DFT results

With HSE06 hybrid DFT, we obtain for NiAs-type magnesium selenide [P63/mmc] a computed width of the largest electronic gap close to EF of 3.354 eV and a computed ε(lowest unoccupied) − ε(highest occupied) of 3.354 eV. When MgSe (zinc blende, F-43m) is measured, the band gap is 4.05 eV (300 K).